| crystal | space group | theory | remark | net magnetization [μB/atom] |
|---|---|---|---|---|
| Nb4W2NiTl2 intermetallic | #139 | DFT-r2SCAN | - | 0.00 |
| ordered Zr3Si2Se0.25S0.75 | #2 | DFT (LDA) | - | 0.00 |
| LiCuNi8Co8Ga6O32 | #115 | DFT-r2SCAN | the magnetic order is undecided | 0.21 |
| Fe3Se7 (iron selenide) | #15 | r²SCAN+rVV10 | - | 0.00 |
| Li2Ni5O6 (lithium nickel oxide) | #164 | r²SCANh | the magnetic order is undecided | 0.00 |
| AgBO2 | #122 | HSE06+D3 | - | 0.00 |
| NaCu2VO4 (sodium copper vanadium oxide) | #15 | DFT-r2SCAN | - | 0.00 |
| perovskite CaTiO3 | #62 | DFT-PBEsol | - | 0.00 |
| Li6Rh4Pd4Pt4Ge3Si3 | C2/m | r²SCAN+rVV10 | - | 0.00 |
| La15Pt44B16 (lanthanum platinum boride) | #75 | DFT-r2SCAN | - | 0.00 |
| Sc2Te3 (scandium telluride) | #166 | r²SCAN+D4 | - | 0.00 |
| KSc17Se25 (potassium scandium selenide) | #8 | DFT-r2SCAN | - | 0.00 |
| LiCaAlN2 | P21/c | DFT-r2SCAN | - | 0.00 |
| ZrNTe | R-3m | DFT-r2SCAN | - | 0.00 |
| Pr3RhTe4 (praseodymium rhodium telluride) | #9 | r²SCAN+rVV10 | 4f moments left out | 0.00 |
| Na4SnSe4 (sodium tin selenide) | #114 | r²SCAN+rVV10 | - | 0.00 |
| ordered K0.5Na0.5InTe2 | #124 | r²SCAN+rVV10 | - | 0.00 |
| NiHg intermetallic | #221 | DFT-r2SCAN | - | 0.00 |
| orthorhombic CaVO3 | Pnma | DFT-HSE06 | - | 0.20 |
| Ag16Hg8PdGe8S31 | #1 | r²SCANh | - | 0.00 |
| ordered Cd0.5Zn0.5Te | #122 | HSE06+D3 | - | 0.00 |
| ordered TiGe0.5Si1.5 | #5 | DFT-r2SCAN | - | 0.00 |
| TlAg47S24 (thallium silver sulfide) | #38 | r²SCANh | - | 0.00 |
| Cu3Si4O10(OH)2 | #15 | r²SCAN+U+rVV10 | the magnetic order is undecided | 0.00 |
| Sc3Hf2B4N3 | P63/mmc | DFT-r2SCAN | - | 0.00 |
| Ba2YPd3 intermetallic | #115 | DFT-r2SCAN | - | 0.00 |
| Ta5Mo2C5 | I4/mmm | DFT-r2SCAN | - | 0.00 |
| Li2MgO2 (lithium magnesium oxide) | #137 | DFT-HSE06 | - | 0.00 |
| InBS3 | #167 | r²SCAN+rVV10 | - | 0.00 |
| BaAl2Sn2 intermetallic | #62 | DFT-r2SCAN | - | 0.00 |
| Mg2Pt3O8 (magnesium platinum oxide) | #166 | B3LYP | - | 0.00 |
| AgPdO3 (silver palladium oxide) | #65 | r²SCANh | the magnetic order is undecided | 0.11 |